First-principles data

1. gaseous Ga(OEt)3, name: triethoxogallium: ωB97M-V without VV10//ωB97X-D3(BJ) dipole moment 0.50 D